Task: estimate the RPBE//rev-vdW-DF2 result for the reaction CH2OH* → CHOH* + H* on Al/Ru-terminated RuAl(110) (remark: not checked against measurements).
Answer: reaction energy (each species adsorbed separately) -0.55 eV

Q: What does HSE06-D3(BJ)//r²SCAN+rVV10 give for the etch step (*O)SiF3 + HF(g) + NH3(g) → *OH + NH3(g) + SiF4(g) (HF breaking the last Si-O back bond, with NH3 as the proton's relay; once the site has reacted with 2 HF) on amorphous SiO2 surface with 1.4 free OH/nm² (Si center with bond distances of 1.56, 1.57 and 1.58 Å to F and 1.59 Å to O before reaction, 1.59 Å bond cleaved, 1.45 nm² simulation cell) (remark: not checked against measurements; one patch of a glass that a learned potential made; one site of one small amorphous model; the product is barely a minimum; the surface is metastable, as it has a lower form)?
A: The reaction energy (from the separated reactants to the adsorbed products, before desorption) is -1.04 eV and the desorption energy of both gaseous products is 1.14 eV.

Q: What does r²SCAN+rVV10//rev-vdW-DF2 give for *CH3O → *HCHO + *H on the Si/Ti-terminated Ti5Si3(0001) facet (remark: not checked against measurements; run without spin, with rev-vdW-DF2's change with spin added; the program warned about an electronic state)?
A: The reaction energy (each species adsorbed separately) is -0.77 eV.

Task: estimate the HSE06-D3(BJ)//r²SCAN+rVV10 result for the etch step ClF3(g) → ClF2 (on 3 Sr) + F (on 2 Sr) (ClF3 breaking its Cl-F bond) on bare tetragonal SrTiO3(001), SrO-ended (1.21 nm² cell) (remark: not checked against measurements).
Answer: reaction energy (from the separated reactants to the product) -3.74 eV

Task: estimate the RPBE//rev-vdW-DF2 result for SiH3CH3(ads) → CH3(ads) + SiH3(ads) on the Si-terminated (111) surface of NiSi2 at a PF3 precoverage of 1.7 nm⁻² (surface cell area 1.15 nm²) (remark: not checked against measurements; an adsorbed state may be short-lived).
Answer: reaction energy (each species adsorbed separately) -0.84 eV

Task: estimate the r²SCAN+rVV10//rev-vdW-DF2 result for cyclo[CH2CHCHCH2CHCHCHCH]* → cyclo[CH2CHCHCHCHCHCHCH]* + H* on Rh(100) (remark: not checked against measurements).
Answer: reaction energy (each species adsorbed separately) -0.57 eV

Q: What does r²SCAN+rVV10 give for the reaction Si-H + HCl → Si-Cl + H2 of one molecule with one Si-H bond in amorphous Si46N32C26H28 (SiCN:H, [H] = 21 at.%) (at one 1.49 Å bond picked for a low transition state and for a low product, with the attacked Si bonded to 1 H, 2 N and 1 C, and the leaving H to 1 Si) (remark: this method missed its lab check on reaction energies; the glass is a bond-switching model; this glass's gap and easiest reactions may be those of defects)?
A: The reaction energy (from the free gas and the empty glass, with the by-product removed to the gas, negative if favourable) is -1.20 eV.

Q: What does r²SCAN+rVV10//rev-vdW-DF2 give for the surface reaction SiHCl3* → SiHCl2* + Cl* over Si-terminated Mo3Si(110) with a preadsorbed Cl density of 8.9 per nm² (surface cell area 1.35 nm²) (remark: not checked against measurements; the layer rearranges into a higher form than its reference, and a lower one may exist)?
A: The reaction energy (each species adsorbed separately) is 2.17 eV.

Task: estimate the rev-vdW-DF2 result for the reaction CN* → C* + N* on Al-terminated D023-ZrAl3(110) (remark: not checked against measurements).
Answer: reaction energy (each species adsorbed separately) -0.53 eV

Task: estimate the rev-vdW-DF2 result for surface decomposition of CH3NCH* to CH3NC* + H* on the Si termination of Mo5Si3(110) (remark: not checked against measurements).
Answer: reaction energy (each species adsorbed separately) 0.40 eV

Task: estimate the optB88-vdW//rev-vdW-DF2 result for Si3H8* dissociation to SiH3SiH2SiH2* + H* on the (111) face of Si-terminated CoSi2 carrying 0.7 diisopropyl-diazabutadiene per nm² (1.49 nm² cell, iPr-dad: 1,4-diisopropyl-1,4-diazabutadiene) (remark: not checked against measurements; an adsorbed state may be short-lived).
Answer: reaction energy (each species adsorbed separately) -0.80 eV

Task: estimate the RPBE//r²SCAN+rVV10 result for the etch step *RuO2 + *Cl → RuO2Cl(g) (the Ru is an adatom, and takes Cl from the terrace) on Ru(10-10) with 1.1×10¹⁴ Cl/cm² on its terrace (0.92 nm² surface cell) (remark: not checked against measurements; its electronic state is in doubt; r2SCAN+rVV10's magnetism here may be an artefact; the open-shell product is less sure).
Answer: reaction energy (to the separated products) 5.20 eV and desorption energy of the gaseous product 4.68 eV

Task: estimate the RPBE//rev-vdW-DF2 result for surface decomposition of CHC* to C2* + H* on the Al termination of NiAl(100) (remark: not checked against measurements).
Answer: reaction energy (each species adsorbed separately) 0.28 eV

Task: estimate the rev-vdW-DF2//r²SCAN+rVV10 result for the etch step (*Ge)(*GeH)GeBr2 → the surface without it + GeBr2(g) (GeBr2 leaving; once the site has reacted with 1 HBr) on (110)-oriented germanium in which every top surface atom carries one H atom (1.36 nm² surface cell) (remark: not checked against measurements).
Answer: reaction energy (to the adsorbed products, before desorption) -0.31 eV

Q: What does rev-vdW-DF2 give for the reaction H2* → 2 H* on Si-terminated MnP-type RhSi(011) (axes b < a < c) precovered with 18.9 F per nm² (1.58 nm² cell) (remark: not checked against measurements; the surface itself rearranges; the layer rearranges into a lower form than its reference; an adsorbed state may be short-lived; the layer has a lower arrangement that the search missed; may include a further rebuilding of the surface)?
A: The reaction energy (each species adsorbed separately) is 4.65 eV.

Q: What does ωB97M-V//r²SCAN+rVV10 give for the reaction OH* + AcOH → OAc* + H2O (surface group's replacement) on bixbyite In2O3(111) ALD starting surface with 3.4 bridging hydroxyls (OH) per nm² (1.78 nm² surface cell) (remark: not checked against measurements)?
A: The reaction energy (from the separated reactants to the separated products, at the best site found) is -0.97 eV.